{"compound": "(Nb, N)-codoped ZrO₂ in the antipolar Pbca structure (12.5% cation and 6.25% anion substitution, respectively)", "system": "zero stress, one Zr₂₈Nb₄O₆₀N₄ special quasirandom structure (SQS)", "method": "r2SCAN+rVV10", "mean Bader charge of Nb [e]": 2.77, "mean Bader charge of Zr [e]": 2.68, "mean Bader charge of N [e]": -1.55, "mean Bader charge of O [e]": -1.33}
{"compound": "ZrO₂ in the tetragonal P42/nmc phase with 3.12% magnesium and 6.25% niobium substitution on the cation sublattice", "system": "zero stress, one Zr₂₉Nb₂MgO₆₄ special quasirandom structure (SQS)", "method": "r2SCAN+rVV10", "mean Bader charge of Nb [e]": 2.84, "mean Bader charge of Zr [e]": 2.70, "mean Bader charge of Mg [e]": 1.77, "mean Bader charge of O [e]": -1.34}